Simulation summary

According to HSE06 hybrid DFT, Ni<sub>3</sub>CoCa<sub>2</sub> (C2/m) (+2.4% uniaxial strain along [010]) has a calculated band-gap energy of 0.0 eV. According to HSE06+D3(BJ), C16H11ClO (P1) (+2.25% uniaxial strain along [010]) has a calculated band-gap energy of 3.1 eV. At the SCAN+rVV10 level, Ti<sub>2</sub>Al<sub>2</sub>O<sub>7</sub> (C2/m) shows a calculated band-gap energy of 3.4 eV. According to DFT-LDA, Al<sub>2</sub>Cu<sub>3</sub>Co<sub>3</sub> (Amm2) has a calculated band-gap energy of 0.0 eV.